ordered Ga<sub>0.25</sub>Al<sub>0.75</sub>P (space group P-43m, #215), interstitial Ru atom, an ordered alloy by r2SCAN with HSE06 band edges (remark: a lower state may be missing; a charge may not be stable; a further charge may be stable) => q<sub>min</sub> (lowest stable charge state) -2 e